First-principles data

compound	space group	system	functional	mass that the first step gives off as N2 [%]
tetragonal CaInN	#129	species: N2, start: crystal	r²SCAN	4.1